MoSiP2S in P3m1, temperature: 300 | r²SCAN+rVV10 | largest principal value of the r2SCAN BTE lattice thermal conductivity tensor at room temperature 74.70 W/m·K | κL (avg., isotopically pure, 300 K, r2SCAN-BTE) 56.12 W/m·K | τ_4ph⁻¹/τ_tot⁻¹ for heat-carrying modes (r2SCAN-BTE, T = 300 K) 3.0 % | phonon mean free path at 50% cumulative lattice thermal conductivity at room temperature (BTE, r2SCAN) 130.6 nm | a-axis lattice thermal conductivity at room temperature (r2SCAN, phonon BTE) 74.70 W/m·K | b-axis κl at room temperature obtained by solving the BTE with the r²SCAN functional 74.70 W/m·K
Cs2CdGeSe4 in I-42m, tetragonal | r²SCAN+rVV10 | largest principal value of the r2SCAN BTE lattice thermal conductivity tensor at room temperature 2.13 W/m·K
cesium stannate in Cmcm, orthorhombic, temperature: 300 | r2SCAN meta-GGA | largest principal value of the r2SCAN BTE lattice thermal conductivity tensor at room temperature 2.28 W/m·K | κL (avg., isotopically pure, 300 K, r2SCAN-BTE) 1.24 W/m·K | τ_4ph⁻¹/τ_tot⁻¹ for heat-carrying modes (r2SCAN-BTE, T = 300 K) 30.0 % | phonon mean free path at 50% cumulative lattice thermal conductivity at room temperature (BTE, r2SCAN) 2.2 nm | a-axis lattice thermal conductivity at room temperature (r2SCAN, phonon BTE) 0.61 W/m·K | b-axis κl at room temperature obtained by solving the BTE with the r²SCAN functional 0.80 W/m·K
MgSnN2 in P-4m2, temperature: 300 | r²SCAN+rVV10 | largest principal value of the r2SCAN BTE lattice thermal conductivity tensor at room temperature 95.00 W/m·K | κL (avg., isotopically pure, 300 K, r2SCAN-BTE) 102.43 W/m·K | τ_4ph⁻¹/τ_tot⁻¹ for heat-carrying modes (r2SCAN-BTE, T = 300 K) 2.9 % | phonon mean free path at 50% cumulative lattice thermal conductivity at room temperature (BTE, r2SCAN) 182.8 nm | a-axis lattice thermal conductivity at room temperature (r2SCAN, phonon BTE) 95.00 W/m·K | b-axis κl at room temperature obtained by solving the BTE with the r²SCAN functional 95.00 W/m·K
Ag2MgGeTe4 in I-4, tetragonal | r2SCAN meta-GGA | largest principal value of the r2SCAN BTE lattice thermal conductivity tensor at room temperature 1.04 W/m·K
ZrRuTe in F-43m, temperature: 300 | r2SCAN meta-GGA | largest principal value of the r2SCAN BTE lattice thermal conductivity tensor at room temperature 18.62 W/m·K | κL (avg., isotopically pure, 300 K, r2SCAN-BTE) 20.49 W/m·K | τ_4ph⁻¹/τ_tot⁻¹ for heat-carrying modes (r2SCAN-BTE, T = 300 K) 4.4 % | phonon mean free path at 50% cumulative lattice thermal conductivity at room temperature (BTE, r2SCAN) 54.4 nm | a-axis lattice thermal conductivity at room temperature (r2SCAN, phonon BTE) 18.62 W/m·K | b-axis κl at room temperature obtained by solving the BTE with the r²SCAN functional 18.62 W/m·K
Ag3InGa2Se6 in I-4, tetragonal | r²SCAN+rVV10 | largest principal value of the r2SCAN BTE lattice thermal conductivity tensor at room temperature 0.51 W/m·K
SiBAs in Imm2, orthorhombic, temperature: 300, grain: 20 | r2SCAN meta-GGA | largest principal value of the r2SCAN BTE lattice thermal conductivity tensor at room temperature 152.79 W/m·K | κL (avg., isotopically pure, 300 K, r2SCAN-BTE) 132.16 W/m·K | τ_4ph⁻¹/τ_tot⁻¹ for heat-carrying modes (r2SCAN-BTE, T = 300 K) 5.0 % | phonon mean free path at 50% cumulative lattice thermal conductivity at room temperature (BTE, r2SCAN) 302.0 nm | a-axis lattice thermal conductivity at room temperature (r2SCAN, phonon BTE) 152.79 W/m·K | b-axis κl at room temperature obtained by solving the BTE with the r²SCAN functional 115.58 W/m·K
HgZnSe2 in I-42d | r2SCAN meta-GGA | largest principal value of the r2SCAN BTE lattice thermal conductivity tensor at room temperature 1.15 W/m·K
digallium pentatelluride in Cmc21, orthorhombic | r²SCAN+rVV10 | largest principal value of the r2SCAN BTE lattice thermal conductivity tensor at room temperature 5.91 W/m·K
yttrium borate in R-3c, rhombohedral, temperature: 300 | r2SCAN meta-GGA | largest principal value of the r2SCAN BTE lattice thermal conductivity tensor at room temperature 6.49 W/m·K | κL (avg., isotopically pure, 300 K, r2SCAN-BTE) 6.57 W/m·K | τ_4ph⁻¹/τ_tot⁻¹ for heat-carrying modes (r2SCAN-BTE, T = 300 K) 8.1 % | phonon mean free path at 50% cumulative lattice thermal conductivity at room temperature (BTE, r2SCAN) 16.5 nm | a-axis lattice thermal conductivity at room temperature (r2SCAN, phonon BTE) 6.49 W/m·K | b-axis κl at room temperature obtained by solving the BTE with the r²SCAN functional 6.49 W/m·K
CuAuAl2Te4 in I-4, tetragonal, temperature: 300 | r²SCAN+rVV10 | largest principal value of the r2SCAN BTE lattice thermal conductivity tensor at room temperature 1.45 W/m·K | κL (avg., isotopically pure, 300 K, r2SCAN-BTE) 1.36 W/m·K | τ_4ph⁻¹/τ_tot⁻¹ for heat-carrying modes (r2SCAN-BTE, T = 300 K) 29.8 % | phonon mean free path at 50% cumulative lattice thermal conductivity at room temperature (BTE, r2SCAN) 29.3 nm | a-axis lattice thermal conductivity at room temperature (r2SCAN, phonon BTE) 1.45 W/m·K | b-axis κl at room temperature obtained by solving the BTE with the r²SCAN functional 1.45 W/m·K
spinel magnesium orthosilicate | r2SCAN meta-GGA | largest principal value of the r2SCAN BTE lattice thermal conductivity tensor at room temperature 33.37 W/m·K
CaNd2Te4 in I-42d, tetragonal | r²SCAN+rVV10 | largest principal value of the r2SCAN BTE lattice thermal conductivity tensor at room temperature 0.83 W/m·K
chalcopyrite beryllium silicon nitride, temperature: 300 | r2SCAN meta-GGA | largest principal value of the r2SCAN BTE lattice thermal conductivity tensor at room temperature 205.03 W/m·K | κL (avg., isotopically pure, 300 K, r2SCAN-BTE) 187.46 W/m·K | τ_4ph⁻¹/τ_tot⁻¹ for heat-carrying modes (r2SCAN-BTE, T = 300 K) 2.1 % | phonon mean free path at 50% cumulative lattice thermal conductivity at room temperature (BTE, r2SCAN) 178.8 nm | a-axis lattice thermal conductivity at room temperature (r2SCAN, phonon BTE) 166.56 W/m·K | b-axis κl at room temperature obtained by solving the BTE with the r²SCAN functional 166.56 W/m·K
CdAl2GeP4 in I-42m, tetragonal, temperature: 300 | r2SCAN meta-GGA | largest principal value of the r2SCAN BTE lattice thermal conductivity tensor at room temperature 21.64 W/m·K | κL (avg., isotopically pure, 300 K, r2SCAN-BTE) 21.51 W/m·K | τ_4ph⁻¹/τ_tot⁻¹ for heat-carrying modes (r2SCAN-BTE, T = 300 K) 7.1 % | phonon mean free path at 50% cumulative lattice thermal conductivity at room temperature (BTE, r2SCAN) 335.4 nm | a-axis lattice thermal conductivity at room temperature (r2SCAN, phonon BTE) 21.64 W/m·K | b-axis κl at room temperature obtained by solving the BTE with the r²SCAN functional 21.64 W/m·K
LaCo4Sn3Sb9 in P1, triclinic | r²SCAN+rVV10 | largest principal value of the r2SCAN BTE lattice thermal conductivity tensor at room temperature 4.39 W/m·K
copper antimony ditelluride in Pnma, orthorhombic, temperature: 300 | r²SCAN+rVV10 | largest principal value of the r2SCAN BTE lattice thermal conductivity tensor at room temperature 2.07 W/m·K | κL (avg., isotopically pure, 300 K, r2SCAN-BTE) 1.44 W/m·K | τ_4ph⁻¹/τ_tot⁻¹ for heat-carrying modes (r2SCAN-BTE, T = 300 K) 14.2 % | phonon mean free path at 50% cumulative lattice thermal conductivity at room temperature (BTE, r2SCAN) 31.4 nm | b-axis κl at room temperature obtained by solving the BTE with the r²SCAN functional 2.07 W/m·K | r2SCAN BTE lattice thermal conductivity along c at room temperature 0.81 W/m·K [observed: CuSbTe2 (phase not stated): thermal conductivity = 1.34 W/(m K)]
AlTa3S6 in P6322, hexagonal, temperature: 300 | r2SCAN meta-GGA (remark: without scattering by electrons) | largest principal value of the r2SCAN BTE lattice thermal conductivity tensor at room temperature 23.56 W/m·K | κL (avg., isotopically pure, 300 K, r2SCAN-BTE) 18.26 W/m·K | a-axis lattice thermal conductivity at room temperature (r2SCAN, phonon BTE) 23.56 W/m·K | b-axis κl at room temperature obtained by solving the BTE with the r²SCAN functional 23.56 W/m·K | r2SCAN BTE lattice thermal conductivity along c at room temperature 7.34 W/m·K
BaCdPF in P4/nmm, tetragonal, temperature: 300 | r2SCAN meta-GGA | largest principal value of the r2SCAN BTE lattice thermal conductivity tensor at room temperature 5.00 W/m·K | κL (avg., isotopically pure, 300 K, r2SCAN-BTE) 4.33 W/m·K | τ_4ph⁻¹/τ_tot⁻¹ for heat-carrying modes (r2SCAN-BTE, T = 300 K) 9.8 % | phonon mean free path at 50% cumulative lattice thermal conductivity at room temperature (BTE, r2SCAN) 31.6 nm | a-axis lattice thermal conductivity at room temperature (r2SCAN, phonon BTE) 5.00 W/m·K | b-axis κl at room temperature obtained by solving the BTE with the r²SCAN functional 5.00 W/m·K
BeSiB2N4 in I-4, tetragonal, temperature: 300 | r2SCAN meta-GGA | largest principal value of the r2SCAN BTE lattice thermal conductivity tensor at room temperature 261.28 W/m·K | κL (avg., isotopically pure, 300 K, r2SCAN-BTE) 285.18 W/m·K | τ_4ph⁻¹/τ_tot⁻¹ for heat-carrying modes (r2SCAN-BTE, T = 300 K) 1.1 % | phonon mean free path at 50% cumulative lattice thermal conductivity at room temperature (BTE, r2SCAN) 255.6 nm | a-axis lattice thermal conductivity at room temperature (r2SCAN, phonon BTE) 261.28 W/m·K | b-axis κl at room temperature obtained by solving the BTE with the r²SCAN functional 261.28 W/m·K
Ra6TmAc(BO3)6 in R-3, rhombohedral, temperature: 300 | r2SCAN meta-GGA | largest principal value of the r2SCAN BTE lattice thermal conductivity tensor at room temperature 0.78 W/m·K | κL (avg., isotopically pure, 300 K, r2SCAN-BTE) 0.64 W/m·K | τ_4ph⁻¹/τ_tot⁻¹ for heat-carrying modes (r2SCAN-BTE, T = 300 K) 19.7 % | phonon mean free path at 50% cumulative lattice thermal conductivity at room temperature (BTE, r2SCAN) 5.5 nm | a-axis lattice thermal conductivity at room temperature (r2SCAN, phonon BTE) 0.57 W/m·K | b-axis κl at room temperature obtained by solving the BTE with the r²SCAN functional 0.57 W/m·K
zircon (ZrSiO4), temperature: 300 | r2SCAN meta-GGA | largest principal value of the r2SCAN BTE lattice thermal conductivity tensor at room temperature 24.18 W/m·K | κL (avg., isotopically pure, 300 K, r2SCAN-BTE) 21.96 W/m·K | τ_4ph⁻¹/τ_tot⁻¹ for heat-carrying modes (r2SCAN-BTE, T = 300 K) 3.6 % | phonon mean free path at 50% cumulative lattice thermal conductivity at room temperature (BTE, r2SCAN) 54.3 nm | a-axis lattice thermal conductivity at room temperature (r2SCAN, phonon BTE) 20.22 W/m·K | b-axis κl at room temperature obtained by solving the BTE with the r²SCAN functional 20.22 W/m·K [observed: thermal conductivity = 0.0401 W/(cm K) (zircon, single crystal, in the basal plane, 318.7 K, natural crystal with some impurity)]
BeO in F-43m, temperature: 300, grain: 2 | r2SCAN meta-GGA | largest principal value of the r2SCAN BTE lattice thermal conductivity tensor at room temperature 459.05 W/m·K | κL (avg., isotopically pure, 300 K, r2SCAN-BTE) 469.03 W/m·K | τ_4ph⁻¹/τ_tot⁻¹ for heat-carrying modes (r2SCAN-BTE, T = 300 K) 5.1 % | phonon mean free path at 50% cumulative lattice thermal conductivity at room temperature (BTE, r2SCAN) 113.5 nm | a-axis lattice thermal conductivity at room temperature (r2SCAN, phonon BTE) 459.05 W/m·K | b-axis κl at room temperature obtained by solving the BTE with the r²SCAN functional 459.05 W/m·K [observed: BeO (bromellite, P63mc): thermal conductivity = 370 W/(m K) (in the basal plane)]
Ag2CuAsS4 in I-4, tetragonal | r2SCAN meta-GGA | largest principal value of the r2SCAN BTE lattice thermal conductivity tensor at room temperature 0.50 W/m·K
LiAlW2Si3N8 in Cm, monoclinic, temperature: 300 | r2SCAN meta-GGA | largest principal value of the r2SCAN BTE lattice thermal conductivity tensor at room temperature 151.37 W/m·K | κL (avg., isotopically pure, 300 K, r2SCAN-BTE) 105.13 W/m·K | τ_4ph⁻¹/τ_tot⁻¹ for heat-carrying modes (r2SCAN-BTE, T = 300 K) 2.6 % | phonon mean free path at 50% cumulative lattice thermal conductivity at room temperature (BTE, r2SCAN) 220.9 nm | a-axis lattice thermal conductivity at room temperature (r2SCAN, phonon BTE) 9.36 W/m·K | b-axis κl at room temperature obtained by solving the BTE with the r²SCAN functional 151.37 W/m·K
Mg2SnAs2Se in I-4m2, tetragonal, temperature: 300 | r2SCAN meta-GGA | largest principal value of the r2SCAN BTE lattice thermal conductivity tensor at room temperature 17.25 W/m·K | κL (avg., isotopically pure, 300 K, r2SCAN-BTE) 15.15 W/m·K | τ_4ph⁻¹/τ_tot⁻¹ for heat-carrying modes (r2SCAN-BTE, T = 300 K) 11.9 % | phonon mean free path at 50% cumulative lattice thermal conductivity at room temperature (BTE, r2SCAN) 113.2 nm | a-axis lattice thermal conductivity at room temperature (r2SCAN, phonon BTE) 17.25 W/m·K | b-axis κl at room temperature obtained by solving the BTE with the r²SCAN functional 17.25 W/m·K
KGaSb4 in Pnma, orthorhombic, temperature: 300 | r²SCAN+rVV10 | largest principal value of the r2SCAN BTE lattice thermal conductivity tensor at room temperature 3.49 W/m·K | κL (avg., isotopically pure, 300 K, r2SCAN-BTE) 1.68 W/m·K | τ_4ph⁻¹/τ_tot⁻¹ for heat-carrying modes (r2SCAN-BTE, T = 300 K) 10.7 % | phonon mean free path at 50% cumulative lattice thermal conductivity at room temperature (BTE, r2SCAN) 18.2 nm | a-axis lattice thermal conductivity at room temperature (r2SCAN, phonon BTE) 0.76 W/m·K | b-axis κl at room temperature obtained by solving the BTE with the r²SCAN functional 3.49 W/m·K
Ga2HfO5 in C2/m, monoclinic, temperature: 300 | r2SCAN meta-GGA | largest principal value of the r2SCAN BTE lattice thermal conductivity tensor at room temperature 13.24 W/m·K | κL (avg., isotopically pure, 300 K, r2SCAN-BTE) 7.95 W/m·K | τ_4ph⁻¹/τ_tot⁻¹ for heat-carrying modes (r2SCAN-BTE, T = 300 K) 6.8 % | phonon mean free path at 50% cumulative lattice thermal conductivity at room temperature (BTE, r2SCAN) 38.1 nm | a-axis lattice thermal conductivity at room temperature (r2SCAN, phonon BTE) 4.24 W/m·K | b-axis κl at room temperature obtained by solving the BTE with the r²SCAN functional 13.24 W/m·K
GeSi8As7 in P2/m, monoclinic, temperature: 300 | r2SCAN meta-GGA | largest principal value of the r2SCAN BTE lattice thermal conductivity tensor at room temperature 49.24 W/m·K | κL (avg., isotopically pure, 300 K, r2SCAN-BTE) 24.16 W/m·K | τ_4ph⁻¹/τ_tot⁻¹ for heat-carrying modes (r2SCAN-BTE, T = 300 K) 6.1 % | phonon mean free path at 50% cumulative lattice thermal conductivity at room temperature (BTE, r2SCAN) 228.3 nm | a-axis lattice thermal conductivity at room temperature (r2SCAN, phonon BTE) 18.34 W/m·K | b-axis κl at room temperature obtained by solving the BTE with the r²SCAN functional 49.24 W/m·K
half-Heusler ThNiSn, temperature: 300 | r2SCAN meta-GGA | largest principal value of the r2SCAN BTE lattice thermal conductivity tensor at room temperature 6.58 W/m·K | κL (avg., isotopically pure, 300 K, r2SCAN-BTE) 6.68 W/m·K | τ_4ph⁻¹/τ_tot⁻¹ for heat-carrying modes (r2SCAN-BTE, T = 300 K) 7.4 % | phonon mean free path at 50% cumulative lattice thermal conductivity at room temperature (BTE, r2SCAN) 28.9 nm | a-axis lattice thermal conductivity at room temperature (r2SCAN, phonon BTE) 6.58 W/m·K | b-axis κl at room temperature obtained by solving the BTE with the r²SCAN functional 6.58 W/m·K
Mg2Be4CO4 in I4/mmm, temperature: 300 | r2SCAN meta-GGA | largest principal value of the r2SCAN BTE lattice thermal conductivity tensor at room temperature 36.29 W/m·K | κL (avg., isotopically pure, 300 K, r2SCAN-BTE) 28.78 W/m·K | τ_4ph⁻¹/τ_tot⁻¹ for heat-carrying modes (r2SCAN-BTE, T = 300 K) 7.4 % | phonon mean free path at 50% cumulative lattice thermal conductivity at room temperature (BTE, r2SCAN) 38.3 nm | a-axis lattice thermal conductivity at room temperature (r2SCAN, phonon BTE) 36.29 W/m·K | b-axis κl at room temperature obtained by solving the BTE with the r²SCAN functional 36.29 W/m·K